DFT results

low-cristobalite SiO2(101) (single-silanol coverage: 4.9 nm⁻²), band of the antisymmetric C-H stretch of CH3 bonded to O (6 modes per cell) at the reacting site after the step O-H* + Si(nPr)(OMe)3 → O-Si(OMe)3* + C3H8, cell area 1.6 nm² by GGA-PBEsol (remark: such values missed their lab check in r2SCAN+rVV10; the product may have lower forms) -> harmonic wavenumber (intensity-weighted mean) 3035 cm-1
amorphous InGaZnO4 surface model (OH coverage = 6.9 nm⁻²), band of the O-H stretch of OH bonded to two Zn (one mode per cell) at the reacting site before the step O-H* + WF6 → O-WF5* + HF, cell area 1.2 nm² by r2SCAN+rVV10 (remark: such values missed their lab check in r2SCAN+rVV10; one small patch, and a learned potential made the glass) -> harmonic wavenumber 3762 cm-1, anharmonic wavenumber (Morse estimate) 3573 cm-1, harmonic wavenumber with D in place of H 2739 cm-1
hydroxylated α-Al2O3(0001), with 15.3 bridging OH per nm², band of the antisymmetric Hf-O stretch of O bonded to two Al and Hf (mixed with the skeletal bend at Al bonded to six O; one mode per cell) at the reacting site before the step O-H* + (O)2HfCl2* → (O)3HfCl* + HCl (earlier: HfCl4 binds at O-H and loses Cl as HCl, then the grafted group loses Cl as HCl to another O-H), 1.4 nm² cell by r2SCAN+rVV10 (remark: such values missed their lab check in r2SCAN+rVV10; less sure, as it couples to atoms that were held) -> harmonic wavenumber 777 cm-1, harmonic wavenumber with D in place of H 782 cm-1
ordered Hf0.5Zr0.5O2 (Pc), (C(O) + Al(Zr)) complex, polar orthorhombic phase, Hf and Zr in alternate (001) planes, charge +3, at a 3-fold site of O, C1 symmetry, local vibrational mode: the 2nd highest of 3, an asymmetric O-C-O stretch by r²SCAN (remark: its lab check passed, but had no case like this) -> harmonic wavenumber 1258 cm-1, harmonic wavenumber (¹³C in place of ¹²C at the defect's C) 1226 cm-1, harmonic wavenumber (¹⁸O in place of ¹⁶O at an O 1.31 Å from the defect's C) 1241 cm-1
(0001) surface of β-Si3N4 bearing 6.0 NH2 and 6.0 NH per square nanometer, band of the bend of CH bonded to two C and Hf (mixed with the C-C stretch of CH bonded to two C and Hf; C-C stretch of CH3 bonded to C; the highest in wavenumber of 5 such; one mode per cell) at the reacting site after the step N-H* + Hf(MeCp)2Me(OMe) → N-Hf(MeCp)2(OMe)* + CH4, cell area 1.5 nm² by GGA-PBEsol (remark: such values missed their lab check in r2SCAN+rVV10; the product may have lower forms) -> harmonic wavenumber 1505 cm-1
hafnium silicate (I4_1/amd), (Ti(Hf) + P(Si)) complex, charge +1, C2v symmetry, local vibrational mode: the only one by HSE06 at r2SCAN's lattice (remark: its lab check passed, but had no case like this; may lie within the host's longitudinal optical band) -> harmonic wavenumber 1143 cm-1
aminated monoclinic HfO2(001) with 3.8 bridging NH2 and 3.8 bridging OH per square nanometre, gain peak (mostly the O-H stretch of hydrogen-bonded OH bonded to three Hf) in the infrared difference spectrum (after less before, reacting groups only, field normal to the surface, 20 cm-1 line width) of the step N-H* + HfCl4 → N-HfCl3* + HCl, cell area 1.1 nm² by r2SCAN+rVV10 (remark: such values missed their lab check in r2SCAN+rVV10; the product may have lower forms) -> harmonic wavenumber 3531 cm-1
bixbyite yttrium oxide, (H(i) + H(i)) complex, charge 0, C1 symmetry, local vibrational mode: the 3rd highest of 6 by PBEsol at r2SCAN's lattice (remark: the structure may be metastable in r2SCAN) -> harmonic wavenumber 1086 cm-1